Simulation summary

## (100) Ga2Al3O8 surface (C2/m), 9.0 Å thin film
r2SCAN+D3(BJ) results
surface energy: 1.4 J/m²

## Li2CdSiSe2STe (Cm)
HSE06 results
theoretical band gap: 2.6 eV

## Ti2Ta5Nb (I4/mmm), neutral Ta vacancy (next to 8 Ta), 32-atom cell, from the pure elements
PBEsol results
formation energy: 2.7 eV

## ZrIr2Si (Cmcm), (001) surface, 6.9 Å film
v2-sregTM results
density of states within about 0.2 eV of the Fermi level: 0.739 states/eV per atom

## Sc12TiIn3 (P4/mmm), Mg substituting for In (site 1 of 2), 1 in 6
r2SCAN+SOC results
density of states within about 0.4 eV of the Fermi level: 1.335 states/eV per atom

## Cd2SiO4 (Fddd)
r2SCAN+D4 results
theoretical widest gap near the Fermi level: 2.215 eV
theoretical gap between filled and empty levels: 2.215 eV

## (100) Ag3Zn4Al4 surface (P-1), 4.7 Å thin film
PET-OMAD-S (machine-learned potential) results
surface energy: 1.0 J/m²

## TaCu3 (P4/mmm), neutral Cu vacancy (13-fold site), 32-atom cell, Cu-rich
BLYP results
remark: doubtful: it includes the strain energy of another functional's geometry
formation energy: 0.7 eV

## (001) SrRuPb2O6 surface (P2_1/c), 16.6 Å thin film
PBEsol results
work function: 4.0 eV

## In2TeS (Ima2)
HISS results
electron effective mass: 0.33 electron masses

## (10-10) Hf3Ti3Ge2Si surface (P-62m), 6.0 Å thin film
r2SCAN+SOC results
density of states within about 0.2 eV of the Fermi level: 1.207 states/eV per atom

## (010) PbSnS2 surface (C2/m), 16.4 Å thin film
HSE06 results
remark: doubtful: the cells may differ in a second way, such as a distortion that only some of them made, so their differences needn't come from the stated change
electron affinity: 3.3 eV

## CsAsH2 (Cm), neutral missing As atom (VAs), periodic cell with 48 atoms
r2SCAN results
remark: doubtful: the moment doesn't fit the electron count, so bands are partly filled on this k-mesh
theoretical widest gap near the Fermi level: 1.967 eV
theoretical gap between filled and empty levels: 0.000 eV

## Mg2Rh5GaB2 (P4/mbm), Sn on the Ga site (SnGa), 1 of 4 replaced
r2SCAN results
lattice constant a: 9.393 Å
lattice constant c: 2.919 Å
mean distance from the doped site to its 8 nearest neighbours: 2.635 Å
change in volume per atom: 1.563 %

## Pb4S2SeTe (Pm), neutral S vacancy (site 1 of 2), 32-atom cell
r2SCAN+rVV10 results
mean outward shift of the defect site's first shell of neighbours: -0.049 Å
largest shift of a host atom: 0.308 Å

## alpha-Sn (Fd-3m), Ti substituting for Sn, 1 in 32
r2SCAN results
density of states within about 0.4 eV of the Fermi level: 0.144 states/eV per atom

## Mg2Ga (R32), neutral B interstitial (B_{i}), supercell of 24 atoms, under gallium-rich conditions
HSE06 results
remark: doubtful: it includes the strain energy of another functional's geometry
formation energy: 1.5 eV

## CaS2C2O6F6 (R-3), free-standing 2D crystal, 2-layer slab
HSEsol results
theoretical band gap: 8.5 eV

## Nb2PdPtGe2 (Pmc2_1)
HSEsol results
volume: 15 Å³ per atom

## Rb2Ti6O13 (C2/m)
GAM results
theoretical widest gap near the Fermi level: 2.704 eV
theoretical gap between filled and empty levels: 2.704 eV

## Ga4Al3P7 (I-4m2), Si substituting for P (site 3 of 4), 14.3% Si
HSE06 results
remark: doubtful
theoretical widest gap near the Fermi level: 0.447 eV
net spin moment of the cell: 0.333 μB
largest spin moment on one atom: 0.152 μB

## Pt3Se4Te2 (Cm), sheet, 2 layers
LDA results
remark: doubtful: the gap is so narrow that the bands may be crossed or inverted
theoretical band gap: 0.1 eV

## ScHfAg4 (P4/mmm)
LDA results
remark: doubtful: it includes the strain energy of another functional's geometry
formation energy: -0.2 eV per atom

## Mg2PdGa8 (P4/mmm), neutral missing Ga atom (VGa) (site 1 of 3), 33-atom supercell, referenced to the pure elements
r2SCAN results
remark: doubtful: a reported test of magnetic order or of stability may not show what is said of it
formation energy: -0.5 eV